DFT results

## monoclinic ordered In0.5Ga0.5Sb (space group Cm), ordered, space group Cm, 56% unlike pairs
r2SCAN results
computed band gap: 0.3 eV
experimental value: In0.5Ga0.5Sb (alloy, F-43m): band gap 0.43 eV

## tetragonal Cd1 F2 (space group P42/mnm), at 2.5 gigapascals
PBEsol results
computed band gap: 2.7 eV
experimental value: Cd1 F2 (cubic fluorite, Fm-3m) at ambient pressure: band gap 8.0 eV

## hexagonal Co1 Rh1 (space group P-6m2), +3% (0001) biaxial strain
LDA results
computed band gap: 0.0 eV

## SnSTe, sheet, on the lattice of MoSTe
LDA results
computed band gap: 0.0 eV